Calculated properties

According to the relaxation of a second structure type (r²SCAN), ScNaSe2 [R-3m, no. 166] has a DFT band gap change on transformation to the chalcopyrite structure of 1.31 eV and a (V_chalcopyrite − V_original)/V_original of 32.6 %.

According to the relaxation of a second structure type (r²SCAN), ScNaS2 [R-3m, no. 166] has a DFT band gap change on transformation to the chalcopyrite structure of 1.28 eV and a (V_chalcopyrite − V_original)/V_original of 32.5 %.